## clean Si(001)-2×1, reaction SiH2Cl2(g) → SiHCl2* + H* (dissociative adsorption; SiHCl2 goes to the C atom and H to the Si atom) at the two atoms of one dimer (bare Si and bare C), 2.36 nm² cell
r2SCAN+rVV10 results
R(Si-C) in the transition-state geometry, new bond: 2.76 Å
R(H-Si) in the transition-state geometry, new bond: 1.78 Å
TS bond length of the Si–H bond that is cleaved: 1.56 Å
lower limit of the transition-state imaginary frequency: 111 1/cm